Calculated properties

crystal & symmetry & case & functional & computed min. direct gap [eV] \\
\hline
Rb2ThF6 & P-62m & - & DFT-HSE06 & 8.853 \\
SnC7 & P-43m & on the lattice of GeC7 & GW (G0W0@PBEsol) & 2.230 \\